Simulation summary

crystal  system  functional  remark  result
hydroxylated monoclinic ZrO₂(001) with 7.5 bridging OH/nm²  reaction O-H* + Zr(NMe2)4 → O-Zr(NMe2)3* + HNMe2 (first ligand exchange), 1.07 nm² surface cell  RPBE//r2SCAN+rVV10  not checked against measurements  reaction energy (from the separated reactants to the separated products, at the best site found) -0.33 eV
reaction step from Zn(C₂H₅)* and IrF₆* to Zn(C₂H₅)F* and IrF₅* on the Ir(111) facet  -  optB88-vdW//rev-vdW-DF2  this method puts whole depositions too far uphill  reaction energy (each species adsorbed separately) -0.88 eV
non-crystalline HfO₂ with 6.7 surface OH groups per square nanometer  reaction [C4H9S]* + HfCp2Me2 → Me* + [C4H9S]Hf(C5H5)2Me (HfCp2Me2 = bis(cyclopentadienyl)dimethylhafnium) at a full inhibitor layer of butanethiol (bound by BuSH + OH* → C4H9S* + H2O; 3.3 per nm²), 1.19 nm² supercell  r2SCAN+rVV10  not checked against measurements; one patch of a glass that a learned potential made; the separated products may be too high  reaction energy (from the separated reactants to the separated products) 0.34 eV
dissociation step *CH₂CH → *CH₂ + *CH on the (110) facet of W  -  optB88-vdW//rev-vdW-DF2  not checked against measurements  reaction energy (each species adsorbed separately) -0.61 eV
c-[CCCCHCHCH]* → CCHCHCHCC* on Mo(321)  -  RPBE//rev-vdW-DF2  not checked against measurements  reaction energy (each species adsorbed separately) -0.90 eV
rebonded SB steps on clean Si(001)-(2×1)  reaction AsH2C(CH3)3(g) → AsHC(CH3)3* + H* (dissociative adsorption) at two neighbouring rebonded atoms at a step's foot (bare Si and bare Si), 4.73 nm² surface cell  r2SCAN+rVV10  not checked against measurements; a structure isn't fully relaxed; the steps were kept buckled, though a level form with spins is lower in some methods  reaction energy (from the separated reactants to the product) -2.81 eV
cyclo[CH₂CH₂CHCHCH₂CHCHCH]* + * → cyclo[CH₂CHCHCHCH₂CHCHCH]* + H* over Rh(111)  -  RPBE//rev-vdW-DF2  not checked against measurements  reaction energy (each species adsorbed separately) -0.25 eV
NH₂/NH-terminated amorphous Si₃N₄ (4.3 NH₂/nm², 4.3 NH/nm²)  reaction [C6H4N3]* + MoCl5 → Cl* + [C6H4N3]MoCl4 at a full inhibitor layer of benzotriazole (bound by benzotriazole + NH2* → C6H4N3* + NH3; 3.4 per nm²), 1.16 nm² supercell  r2SCAN+rVV10  not checked against measurements; its edge-sharing tetrahedra may be unusually reactive; one patch of a glass that a learned potential made; the slab has a lower form  reaction energy (from the separated reactants to the adsorbed products) -0.26 eV; reaction energy (from the separated reactants to the separated products) 0.52 eV
AlN(0001) with a mixed 3:1 NH₂:NH₃ termination, one group on every top Al atom  reaction N-H* + Ru(chd)(CO)3 → N-Ru(CO)3(chd·H)* (with further changes of bonds; Ru(chd)(CO)3 = tricarbonyl(1,3-cyclohexadiene)ruthenium), 1.00 nm² supercell  HSE06-D3(BJ)//r2SCAN+rVV10  not checked against measurements; includes a surface proton's move; other bonds change too; the polar slab has an unscreened field  reaction energy (from the separated reactants to the adsorbed products) 1.27 eV
the reaction cyclo[CH2CH2CHCHCH]* → CpH* + H* on Si-terminated TaSi2(10-12)  -  rev-vdW-DF2  not checked against measurements  reaction energy (each species adsorbed separately) 0.25 eV
reaction CoCl* → Co* + Cl* on Co/Si-terminated CoSi(100) precovered with 15.4 Si per nm²  surface cell area 1.17 nm²  optB88-vdW//rev-vdW-DF2  this method puts whole depositions too far uphill; the surface itself rearranges; the layer rearranges into a higher form than its reference, and a lower one may exist  reaction energy (each species adsorbed separately) -1.28 eV
dissociation step *Si(CH₃)(OH) → *SiCH₃ + *OH on the (0001) facet of Ru  -  rev-vdW-DF2  not checked against measurements  reaction energy (each species adsorbed separately) 0.18 eV
reaction Al(Me-amd)(CH3)2* → Al(CH3)2* + Me-amd* on Al-terminated RuAl(100)  Me-amd: N,N'-dimethylacetamidinate  optB88-vdW//rev-vdW-DF2  this method puts whole depositions too far uphill  reaction energy (each species adsorbed separately) 0.23 eV
SiH₂I* → SiHI* + H* on the Si-terminated Mo₅Si₃(110) surface  -  rev-vdW-DF2  not checked against measurements  reaction energy (each species adsorbed separately) -0.10 eV
the reaction TiI4* + AlH2* → AlH2I* + TiI3* on Al-terminated γ-TiAl(110)  -  rev-vdW-DF2  this method puts whole depositions too far uphill; an adsorbed state has a lower form, perhaps behind a barrier; a bond is so stretched that an adsorbate may be little more than its pieces  reaction energy (each species adsorbed separately) -1.84 eV
the reaction SiHI* → SiH* + I* on Ru/Si-terminated CsCl-type RuSi(110)  -  rev-vdW-DF2  not checked against measurements  reaction energy (each species adsorbed separately) -0.25 eV